Simulation summary

PdNi3Ti2ZrAs4 [Pm] by r2SCAN -> DOS at the Fermi level 0.19 per eV per atom
AlNi4La2P3 [P-4m2] by r2SCAN -> absorption cross section per unit volume of a small sphere in water from 400 to 700 nm 16 μm²/μm³, absorption cross section per unit volume of a small sphere in water from 700 to 1350 nm 8.3 μm²/μm³